DFT results

formula	system	theory	remark	ΔE_TS vs. DB⁰ + NH3(g) [eV]
near-interface Si dangling-bond defect backed by one Si and two O in SiO2 on Si(111)	1.4 Å into the amorphous SiO2 from interface 1, total charge 0, reaction: Si• + NH3 → Si-NH2 + H	r2SCAN+rVV10	one path at one site in one model; the bonds that change differ from those named; the released atom ends up bonded, not free; only one step of a longer route, starting from an intermediate; not checked against measurements	-0.77